Computed values

crystal  symmetry  case  theory  remark  result
an O vacancy near the interface of HfO2 on Si(001)  -  4.2 Å into the amorphous HfO2 from interface 2, the lower (001) face of Si against HfO2, at a site bonded to 3 Hf, Fermi level at the VBM of Si, against O2 molecules  r2SCAN  one site in one model; not checked against measurements  formation energy for a defect charge of +1 6.15 eV; formation energy for a defect charge of 0 6.90 eV
the gas-phase silylation Ni(CH2CHCH2)2 + Si2H6 → Ni(CH2CHCH2)(SiH3) + SiH3CH2CHCH2  -  -  transition-state theory with Eckart tunneling on PW6B95-D3(BJ)//ωB97X-D3(BJ)  not checked against measurements; overstated, as the saddle lies below the reactants  log10(k∞/cm³ molecule⁻¹ s⁻¹) at 100 °C -21.0; log10(k∞/cm³ molecule⁻¹ s⁻¹) at 200 °C -18.1; log10(k∞/cm³ molecule⁻¹ s⁻¹) at 300 °C -16.9; log10(k∞/cm³ molecule⁻¹ s⁻¹) at 400 °C -16.6
gas-phase reaction Ni(CO)3(SMe2) → Ni(CO)3 + Me2S  -  -  ωB97M-V//PBE0-D3(BJ)  this method missed its lab check  bond dissociation enthalpy (BDE) at 298 K 71.2 kJ/mol; Gibbs energy change on reaction at 298 K and 1 bar 25 kJ/mol; Gibbs energy change on reaction at 500 K and 1 bar -9 kJ/mol; Gibbs energy change on reaction at 700 K and 1 bar -42 kJ/mol
third transition state in the aqueous cleavage of the Si-C bond of SiF3-CH3 (a cluster model of a low-k organosilicate) by water  -  2 further explicit waters, in pure water, associative path; at this point: Si-C breaks and 2 H transfers  B3LYP-D4/C-PCM  -  Si-C bond distance (bond to the leaving group) 2.034 Å; imaginary frequency magnitude 1183 cm^-1
gaseous BCl(NMe3)  -  name: chloro(trimethylamine)boron  B2GP-PLYP-D3(BJ)//ωB97X-D3(BJ)  not checked against measurements  vertical ionization energy 6.59 eV; adiabatic IP 5.83 eV
[SnCl(H2O)5]³⁺(aq)  -  S = 0 state in an octahedral environment  B3LYP-D4/C-PCM with no outer waters  -  highest harmonic vibrational frequency 3727 cm^-1
a-InGaZnO (In:Ga:Zn = 5:1:3)  -  O atom (bonded to 2 In and 2 Zn; 3.98 Å from the defect) at an O vacancy holding one H (charge -1; as H on metal; the missing O was bonded to 2 In, 1 Ga and 1 Zn; nearest metals In at 1.8 Å, In at 1.9 Å, In at 2.7 Å, In at 3.3 Å and Ga at 3.6 Å)  HSE06 on r2SCAN geometries  such values missed their lab check; a learned potential made the glass; it may ionize in a larger cell; metals trap two of the electrons, and in HSE06 such forms are almost never as stable as charge +1  NQCC C_Q for ¹⁷O -2.16 MHz
TaCl5 adsorbed on dehydrated a-SiO2 with strained, exposed Si sites and a free OH density of 1.4 nm⁻²  -  coverage 0.69 per nm², reacted: its Ta on 1 O, 1 of its Cl on 1 Si, inserted into a surface bond, and in the surface 1 Si-O bond opened  HSE06-D3//r2SCAN+rVV10  the same calculation in r2SCAN+rVV10 missed its lab check; one small patch, and a learned potential made the glass; the surface is metastable, as it has a lower form; other products may be lower  reactive adsorption energy from the gas (negative if exothermic) -2.27 eV
4H-SiC  P63mc  Cr on Si's site, 4H polytype, charge +1, spin 1/2, on the hexagonal site of Si, about C1 symmetry, nucleus: Si with 4 C at 1.87 to 1.91 Å, 3.1 Å from the atom with the most spin, the lower in isotropic coupling's size of 2 such  DD-PBE0 on HSE06 geometries  -  Voronoi spin population of the atom 0.004 electrons
aqueous equilibrium [NbO(OH)4(H2O)]⁻ + C4H6O6 ⇌ [NbO(C4H4O6)(OH)2]⁻ + 3 H2O  -  ligand, in any protonation state: L-tartrate  ωB97M-V/C-PCM//B3LYP-D4 with no outer waters  not checked against measurements, and ωB97M-V/SMD's mean absolute error on binding constants is 8.1 log units  log K at 25 °C 14.6
monoclinic P21/c ZrO2 with 3.12% cation-site Sr doping and 1.56% of O sites vacant for charge compensation  -  epitaxial constraint: polar phase (001), biaxial strain +3%, orientation of lowest energy for this phase, 1 SQS, Zr31SrO63  r2SCAN+rVV10  not checked against measurements  calculated band gap (counting any defect levels) 4.16 eV
Si30C10O55H30 supercell representing OSG (SiCOH) with 1 terminal methyl per 3 Si  -  reaction Si-CH3 + HF → Si-F + CH4 of one molecule with one Si-CH3 bond, a single typical 1.84 Å bond between the attacked Si (bound to 3 O, 1 C) and the leaving C (bound to 3 H, 1 Si, angles to the bond 111°, 111°, 111°)  PBE0-D3(BJ) on r2SCAN+rVV10 geometries  not checked against measurements; the glass is a bond-switching model  pre-reactive complex energy relative to the separated reactants (free molecule and empty glass) -0.50 eV